With CCSD(T)//PBE0-D3(BJ), we obtain for the gas-phase reaction AlH2(OiPr) → AlH3 + Me2CO (remark: not checked against measurements; the saddle lies below the separated products) a one-step activation enthalpy at 298 K of 136.3 kJ/mol.
With CCSD(T)//PBE0-D3(BJ), we obtain for the gas-phase reaction SiH2(NEt2)2 + HF → SiH2F(NEt2) + HNEt2 (remark: not checked against measurements; the barrier from the reactants' complex may be much higher) an enthalpy of activation, ΔH‡, at T = 298 K for a single step, with separated reactants as the zero of enthalpy of 13.3 kJ/mol.
With ωB97M(2)//PBE0-D3(BJ), we obtain for the gas-phase reaction GeEt4 + HF → GeEt3F + C2H6 (remark: not checked against measurements; the barrier from the reactants' complex may be much higher) an enthalpy of activation, ΔH‡, at T = 298 K for a single step, with separated reactants as the zero of enthalpy of 148.0 kJ/mol.
Calculations on the gas-phase reaction Hf(CH3O)3Cp + SiH(NH2)3 → HfH(CH3O)2Cp + Si(NH2)3(OCH3) (second reactant: a molecular model of a hydride on nitride; surface modeled: silicon nitride) with ωB97M-V//ωB97X-D3(BJ) (remark: not checked against measurements; the saddle lies below the separated products; another of the model's groups binds in the highest saddle, which may lie too low) yield a H(TS) − H(separated reactants) at 298 K on the singlet (S = 0) surface of -10.7 kJ/mol.
Calculations on the gas-phase reaction Zn(OMe)2 → ZnH(OMe) + HCHO with ωB97M(2)//PBE0-D3(BJ) (remark: not checked against measurements) yield a one-step activation enthalpy at 298 K of 158.9 kJ/mol.
With ωB97M(2)//PBE0-D3(BJ), we obtain for the gas-phase reaction TaCl4(NHiPr) → TaHCl4 + HN=CMe2 (remark: not checked against measurements; the saddle lies below the separated products) a one-step activation enthalpy at 298 K of 153.8 kJ/mol.
With PW6B95-D3(BJ)//ωB97X-D3(BJ), we obtain for the gas-phase reaction Ru(chd)(CO)2 + SiH3OH → RuH(OSiH3)(chd)(CO)2 (second reactant: a molecular model of a lone silanol, in its smallest model; surface modeled: silica; chd: 1,3-cyclohexadiene) (remark: not checked against measurements) a H(TS) − H(separated reactants) at 298 K on the singlet (S = 0) surface of 83.9 kJ/mol.
Calculations on the gas-phase reaction Cu(NEtMe) → Cu(NHMe) + C2H4 with ωB97M-V//PBE0-D3(BJ) in PySCF (remark: not checked against measurements; the program warned about an electronic state) yield a one-step activation enthalpy at 298 K of 230.6 kJ/mol.